Simulation summary

triclinic AlGa4In2S12Sc [No. 1] / MACE-MPA-0 (machine-learned potential) (remark: doubtful: it relaxed to a cell whose proportions differ from the given one's by over 8%) / Voigt–Reuss–Hill shear modulus: 16.48 GPa / modulus of elasticity (Hill average): 41.72 GPa / Poisson's ratio (Voigt–Reuss–Hill average): 0.266 / longitudinal wave velocity of the polycrystalline aggregate: 3.760 km s⁻¹ / aggregate shear-wave velocity VS: 2.123 km s⁻¹ / elastic Debye temperature θD: 251.2 K
orthorhombic RhRu5 [No. 25], under uniaxial strain of +4.5% in the [100] direction / r2SCAN / cell volume per atom: 14 Å³ per atom